Calculations on a (1 0 1)-oriented surface of B₂S₃ (diboron trisulfide) (No. 14) (S (out of BS) termination above B (out of BS), S, BS, B₄S₆, BS, S, BS, BS and S) with r²SCAN+rVV10 yield a calculated band gap energy at the crystal face of 2.26 eV.
With r²SCAN+rVV10, we obtain for Br₈Hg₂NpRb (No. 2) a bulk interlayer spacing of 6.25 Å and a shortest distance between atoms in adjacent layers of 3.08 Å.
With r²SCAN with HSE06 band edges, we obtain for Li on the Ca site in AgCaP (No. 189) (at the chemical potential limit most favorable to the defect) a defect formation energy with E_F halfway between the VBM and CBM of 0.20 eV.
Calculations on Fe on the Cu site in CuGeLa₃S₇ (No. 173) with r²SCAN with HSE06 band edges yield a N_unpaired (q = +2) of 5, a N_unpaired (q = +1) of 4, a N_unpaired (q = 0) of 3 and a N_unpaired (q = -1) of 2.
With HSE06, we obtain for a random alloy of Zn0.5Cd0.5Te (P63mc) a calculated E_g (with SOC) of 1.62 eV and a calculated band-gap bowing of 0.35 eV.
Calculations on the (100) surface of LaCo4B4 (P42/n) (ending in half a plane of La over Co) with r²SCAN yield a WF of 2.7 eV.
Calculations on a random alloy of SrRu1.5As0.5O6 (P-31m) with r²SCAN yield a mean separation between nearest-neighbor ruthenium and oxygen atoms of 1.94 Å and a mean separation between nearest-neighbor arsenic and oxygen atoms of 1.85 Å.
With r²SCAN, we obtain for a (1 0 0)-oriented surface of Ga₃Ir (No. 136) (2 Ga termination above 2 Ga and Ir, from the bulk band edges) a VBM depth below vacuum of 4.5 eV.
Calculations on N on the O site in B₂BiLuO₆ (No. 148) with HSE06 yield a (+/0) level relative to the valence band maximum of 0.66 eV, a (+/0) level's depth below the conduction band minimum of 4.59 eV, a (0/-) level relative to the valence band maximum of 1.60 eV and a (0/-) level's depth below the conduction band minimum of 3.65 eV.
With r²SCAN with HSE06 band edges, we obtain for Ru on C's site in Si2(CN2)N2 (Aea2) (in equilibrium with the phases into which the crystal would decompose) a formation energy in the +2 charge state with the Fermi level at the valence band maximum of 2.84 eV, a formation energy in the +1 charge state with the Fermi level at the valence band maximum of 3.04 eV, a formation energy in the 0 charge state with the Fermi level at the valence band maximum of 5.22 eV, a formation energy in the -1 charge state with the Fermi level at the valence band maximum of 7.81 eV, a formation energy in the -2 charge state with the Fermi level at the valence band maximum of 12.18 eV and a formation energy in the -3 charge state with the Fermi level at the valence band maximum of 17.15 eV.
Calculations on migration of the Ba vacancy in tetragonal barium peroxide (ion charge: 2, path: the easiest) with r²SCAN on a learned potential's paths yield a migration barrier E_m of 1.24 eV.
Calculations on Mn on the Sn site in Sn₂O(SO₄) (tin(II) oxysulfate) (No. 114) (on the 8e position, fractional coordinates 0.01, 0.16, 0.13) with HSE06 yield a (3+/+) level relative to the valence band maximum of 0.11 eV, a (3+/+) level's depth below the conduction band minimum of 4.49 eV, a (+/0) level relative to the valence band maximum of 0.89 eV, a (+/0) level's depth below the conduction band minimum of 3.71 eV, a (0/3-) level relative to the valence band maximum of 3.80 eV and a (0/3-) level's depth below the conduction band minimum of 0.79 eV.